Computed values

Within MS-PBEl, CuGaSe2 in P3m1 is found to have a near-Fermi-level density of states (DOS, window half-width ≈ 0.2 eV) of 0.151 states/eV per atom and a ⟨vF⟩ of 2.618 10⁵ m/s.

BaCoNiP2 in I-4m2 was studied in DFT (PBEsol), where its near-Fermi-level density of states (DOS, window half-width ≈ 0.2 eV) equals 0.893 states/eV per atom, its spin polarization near EF equals -10.75 %, its Hill shear modulus equals 41.33 GPa, its aggregate Young's modulus Y (VRH) equals 107.0 GPa, its elastic stiffness coefficient c11 equals 166.8 GPa and its elastic stiffness coefficient c12 equals 26.66 GPa.

L12 AlCu₃ in Pm3̄m was studied in r2SCAN meta-GGA, where its near-Fermi-level density of states (DOS, window half-width ≈ 0.2 eV) equals 0.285 states/eV per atom, its ⟨vF⟩ equals 11.01 10⁵ m/s, its unscreened plasma energy averaged over polarisation directions equals 9.082 eV and its ρ × λ (directional average) equals 6.942 10⁻¹⁶ Ω m².

Within HSEsol, orthorhombic strontium calcium iron germanide SrCaFe₄Ge₄ in Cmmm is found to have a near-Fermi-level density of states (DOS, window half-width ≈ 0.2 eV) of 0.307 states/eV per atom, a spin polarization near EF of 19.30 % and a largest local magnetic moment (spin contribution) of 3.061 μ_B.

Within WC, tetragonal MnAlPb intermetallic in I4mm is found to have a near-Fermi-level density of states (DOS, window half-width ≈ 0.2 eV) of 0.683 states/eV per atom, a ⟨vF⟩ of 4.299 10⁵ m/s, a spin polarization near EF of -38.66 % and a largest local magnetic moment (spin contribution) of 2.947 μ_B.

orthorhombic V₃W intermetallic in Cmcm was studied in DFT-LDA, where its near-Fermi-level density of states (DOS, window half-width ≈ 0.2 eV) equals 1.330 states/eV per atom.

Within DFT (PBEsol), cubic ordered Mg₀.₅Cd₀.₅Ag in Fm3̄m is found to have a near-Fermi-level density of states (DOS, window half-width ≈ 0.2 eV) of 0.260 states/eV per atom, a ⟨vF⟩ of 13.73 10⁵ m/s, an unscreened plasma energy averaged over polarisation directions of 8.638 eV and a ρ × λ (directional average) of 9.227 10⁻¹⁶ Ω m².

Within TM, cubic LuPdCuSn intermetallic in F4̄3m (fixed ScPdCuSn cell) is found to have a near-Fermi-level density of states (DOS, window half-width ≈ 0.2 eV) of 0.311 states/eV per atom and a ⟨vF⟩ of 6.209 10⁵ m/s.

Within rSCAN, cubic NbVW₂ intermetallic in F4̄3m is found to have a near-Fermi-level density of states (DOS, window half-width ≈ 0.2 eV) of 0.794 states/eV per atom and a ⟨vF⟩ of 5.826 10⁵ m/s.

Within HISS+SOC, monoclinic copper silicide Cu₃Si₂ in C2/m is found to have a near-Fermi-level density of states (DOS, window half-width ≈ 0.2 eV) of 0.203 states/eV per atom.

Within DFT-LDA, tetragonal Rh₂Cu intermetallic in I4/mmm (fixed Au₂Cu cell) is found to have a near-Fermi-level density of states (DOS, window half-width ≈ 0.2 eV) of 1.649 states/eV per atom and a ⟨vF⟩ of 2.614 10⁵ m/s.

Within r2SCAN meta-GGA, C54 titanium digermanide (under uniaxial strain of -1% in the [001] direction) is found to have a near-Fermi-level density of states (DOS, window half-width ≈ 0.2 eV) of 0.324 states/eV per atom, a strain energy Es of 1.408 meV atom⁻¹ and a uniaxial normal stress (compression negative) of -3.121 GPa.

hexagonal YZrCu₂Al₂ intermetallic in P6̄m2 was studied in SOGGA11, where its near-Fermi-level density of states (DOS, window half-width ≈ 0.2 eV) equals 0.809 states/eV per atom.

Within DFT-LDA, trigonal ReWS₃Se in P3m1 is found to have a near-Fermi-level density of states (DOS, window half-width ≈ 0.2 eV) of 0.472 states/eV per atom.

Within r²SCAN+rVV10, cubic nickel aluminum silicide Ni₂AlSi in Fm3̄m (fixed Ru₂AlSi cell) is found to have a near-Fermi-level density of states (DOS, window half-width ≈ 0.2 eV) of 0.320 states/eV per atom, a ⟨vF⟩ of 7.728 10⁵ m/s and a largest local magnetic moment (spin contribution) of 0.000 μ_B.

Within r2SCAN meta-GGA, tetragonal barium palladium phosphide BaPd₂P₂ in P4/mmm (fixed CaPd₂P₂ cell) is found to have a near-Fermi-level density of states (DOS, window half-width ≈ 0.2 eV) of 0.293 states/eV per atom, an unscreened plasma energy averaged over polarisation directions of 3.973 eV, an ωp (basal plane) of 3.919 eV, an ωp ∥ c of 4.080 eV, a ρ × λ (directional average) of 20.94 10⁻¹⁶ Ω m² and an in-plane ρ0 × λ (⊥ c) of 22.11 10⁻¹⁶ Ω m².